Formula, Symmetry, Functional, ΔEf [eV atom⁻¹]
CoPa6Br15, Im-3m, r²SCAN+U+rVV10, -1.38
Ag4Au4Al, I4/mmm, r²SCAN, -0.12
Si(PO₄)(OH), C2/c, r²SCAN, -2.33
NiInZrS₃, P2₁/m, r²SCAN, -1.08
Y3RuIn3Ge2, P-62m, r²SCAN, -0.73
Rb3Hg2F9, P-3m1, r²SCAN, -2.02
Sr₆SbP₂Cl₃, C2/m, r²SCAN+rVV10, -1.92
Sc₃Hf, Imm2, r²SCAN, 0.04